Simulation summary

MACE-MPA-0 (machine-learned potential) gives MnFe3B4 in C2/c a polycrystalline shear wave velocity of 4.992 km/s and a Debye temperature from elastic wave velocities of 826.7 K.
HSE06 gives tetragonal Ni$_2$Nb$_5$ in I4/mmm (at 4 GPa) an atomic volume of 15.5 Å³/atom.
PBEsol predicts that monoclinic NbTaAl$_2$O$_8$ in Cm has an electron effective mass m* of 1.42 m₀.
mBEEF gives orthorhombic Sn$_4$Se$_3$Te in Cmmm an enthalpy of formation of -0.28 eV per atom.
HSE06 gives PbGeBr4 in C2/m a computed minimum direct band gap of 3.074 eV and a hole effective mass (harmonic mean over directions) of 1.078 m₀.
PET-OMat-S (machine-learned potential) gives tetragonal PdPtRhW in P4mm an elastic stiffness coefficient c$_{44}$ of 99.79 GPa, a highest Γ-point phonon frequency of the simulation cell of 208.1 cm^-1, a Voigt-Reuss-Hill Poisson ratio ν$_{VRH}$ of 0.311, an isotropic aggregate V$_P$ of 4.646 km/s, a polycrystalline shear wave velocity of 2.431 km/s and a Debye temperature from elastic wave velocities of 326.5 K.
PBEsol gives monoclinic In$_2$Sc$_2$Se$_3$Te$_3$ in Pm (at 4 GPa) an electronic density of states near the Fermi level (within about 0.2 eV) of 0.261 states/eV per atom.
r2SCAN gives CdZrN2 in I41/amd (+1.5% uniaxial strain along [001]) a computed minimum direct band gap of 1.877 eV.
r2SCAN+SOC gives orthorhombic Ag$_3$Ti$_3$Hf$_3$Hg$_2$Mg in Cmm2 (uniaxially strained by +0.5% along [010]) an electronic density of states near the Fermi level (within about 0.4 eV) of 0.559 states/eV per atom.
rVV10 predicts that tetragonal TaNTe in P4/nmm (at the lattice parameters of UNTe) has a computed bandgap of 0.00 eV.
HSE06 predicts that trigonal Fe$_2$YO$_6$ in P$\bar{3}$1m has a net spin moment of 0.56 μB/atom.
vdW-DF3-opt2 gives rhombohedral CuAgF$_6$ in R$\bar{3}$ an atomic volume of 13.1 Å³/atom.
PBEsol gives rhombohedral CuGaSO in R3m an elastic stiffness coefficient c$_{44}$ of 6.00 GPa and a Voigt-Reuss-Hill Poisson ratio ν$_{VRH}$ of 0.415.
r2SCAN gives rhombohedral Sn$_6$NiCo in R$\bar{3}$ an enthalpy of formation of 0.13 eV per atom.
HSE06 gives cubic RhNaAs in P2$_1$3 (at the lattice parameters of SrRhAs) an electronic density of states near the Fermi level (within about 0.4 eV) of 0.473 states/eV per atom.
r2SCAN gives Ir2Sn2SeS in Pc (-2.4% biaxial strain in the (010) plane) an electron effective mass m* of 1.91 m₀.
rev-vdW-DF2 gives trigonal Zr$_3$S$_4$Te$_2$ in P3m1 (at 1.5 GPa) an atomic volume of 24.0 Å³/atom.
HSE06+D3 gives C4H4Cl2 in P-1 (at 4.5 GPa) an atomic volume of 10.7 Å³/atom.
vdW-DF3-opt2 gives cubic bismuth monotelluride (BiTe) in Fm$\bar{3}$m an electronic density of states near the Fermi level (within about 0.2 eV) of 0.762 states/eV per atom and a Fermi-surface average of v$_F$ of 12.31 10⁵ m/s.
r2SCAN predicts that LaBiTe in P4/nmm has an atomic volume of 33.0 Å³/atom.
PBEsol predicts that Ruddlesden–Popper Ti$_2$Sr$_3$O$_7$ in I4/mmm (remark: doubtful) has an electron effective mass m* of 0.58 m₀.
PBEsol predicts that Cd3Be2STe4 in Cm has a lowest Γ-point phonon frequency excluding acoustic modes (imaginary reported as negative) of 29.38 cm^-1.
PBEsol predicts that orthorhombic PdK$_2$F$_3$Cl in Amm2 has an enthalpy of formation of -1.96 eV per atom.
LDA gives monoclinic Bi$_2$Sb$_2$SeTe$_5$ in Cm a computed minimum direct band gap of 0.236 eV.
PBEsol predicts that orthorhombic NiPtCo$_4$Fe$_4$ in Amm2 (remark: doubtful) has an electronic density of states near the Fermi level (within about 0.2 eV) of 1.101 states/eV per atom and a spin polarization ratio near the Fermi energy of -38.39 %.
PBE0-1/3 gives LiBa2CuP2 in P-6m2 a computed minimum direct band gap of 2.393 eV.
PBEsol+DMFT predicts that rhombohedral VHf$_2$S$_6$ in R$\bar{3}$ (at 3 GPa) has a largest lasting magnetic moment of any d shell in the paramagnetic regime of 1.042 μ_B, a largest instantaneous d-shell magnetic moment of 1.924 μ_B and a mass enhancement factor of 1.904.
PBEsol predicts that Ba2MnSeO6 in P4/mmm (remark: not the ground state) has an electronic density of states near the Fermi level (within about 0.2 eV) of 0.115 states/eV per atom, a spin polarization ratio near the Fermi energy of 59.63 % and a largest local spin magnetic moment μ$_{spin}$ of 2.741 μ_B.
HSE06+D3(BJ) gives monoclinic C$_4$H$_6$As$_{10}$ in P2$_1$/c (remark: doubtful: it includes the strain energy of another functional's geometry) an enthalpy of formation of 0.57 eV per atom.
PBEsol predicts that orthorhombic Al$_8$Cu$_3$NiRu$_4$ in Amm2 (-1% isotropic strain within the (010) plane) has an electronic density of states near the Fermi level (within about 0.4 eV) of 0.360 states/eV per atom, an elastic strain energy of 2.460 meV per atom and a mean biaxial stress (tension positive) of -2.927 GPa.
Stillinger-Weber (force field) gives trigonal ZnHgCdTe$_3$ in P3m1 a G$_H$ of 18.20 GPa, a polycrystalline Young's modulus (Hill) of 48.31 GPa, an elastic stiffness coefficient c$_{11}$ of 76.99 GPa, an elastic stiffness coefficient c$_{12}$ of 35.71 GPa, an elastic stiffness coefficient c$_{13}$ of 31.10 GPa and an elastic stiffness coefficient c$_{33}$ of 70.66 GPa.
LDA gives hexagonal antimony trifluoride (SbF$_3$) in P6$_3$/mmc an electron effective mass m* of 4.82 m₀.